Calculated properties

Formula  Space group  Case  Functional  Remark  Isotropic ¹⁷⁷Hf hyperfine coupling a [MHz]  Axial ¹⁷⁷Hf hyperfine coupling b (A∥ = a + 2b) [MHz]
HfO2  Pca21  Ti on Hf's site, charge -1, spin 1/2, about C1 symmetry, nucleus: Hf with 7 O at 2.05 to 2.29 Å, 3.37 Å from the atom with the most spin  HSE06  hardly checked against measurements for such a metal; the electron may be partly the host's own; the isotropic part lacks core polarization  7.26  -0.20